r2SCAN run on BaNiCuSi [P-3m1] finished: per-atom electron population of the occupied Si(3p) states = 3.7, E_F-referenced center of mass of the occupied Si 3p partial DOS = -3.12 eV
r²SCAN+rVV10 run on BaZnBi2 [P4/nmm] finished: formation energy per atom = -0.62 eV per atom
r²SCAN+rVV10 run on KEu2Cd2Sb3 [Pnma] finished: average net Bader charge per K atom = 0.75 e, average net Bader charge per Eu atom = 1.32 e, average net Bader charge per Cd atom = 0.13 e, average net Bader charge per Sb atom = -1.22 e
r²SCAN+U run on NaUBr5 [C2/c] finished: average net Bader charge per Na atom = 0.89 e, average net Bader charge per U atom = 2.26 e, average net Bader charge per Br atom = -0.63 e
r2SCAN run on MgZn2Ga2 [I4/mmm] finished: average Bader volume of Mg = 7.6 Å³, average Bader volume of Zn = 21.1 Å³, average Bader volume of Ga = 18.4 Å³
r2SCAN run on CaGeS2 [Pmc2_1] finished: average Bader volume of Ca = 13.2 Å³, average Bader volume of Ge = 18.2 Å³, average Bader volume of S = 26.6 Å³
r²SCAN shifted to the HSE06 gap run on K4CuSi2O7 [P-1] finished: direct absorption onset at α = 1 μm⁻¹ = 3.85 eV, calculated E_onset − E_g = 0.01 eV, direct absorption onset at α = 10 μm⁻¹ = 5.17 eV, coefficient of direct absorption for 589 nm light = 0.00 per μm, maximum theoretical PV efficiency for a 0.5-micrometer-thick absorber (direct absorption only) = 0.1 %
r²SCAN+rVV10 shifted to the HSE06 gap run on Tl2PbNb2O7 [C2/m] finished: refractive index for 589 nm light polarised at an angle of 39° to the a-axis = 2.48, RI at 589 nm (along b) = 2.55, n (λ = 589 nm, E at 28° to c) = 2.66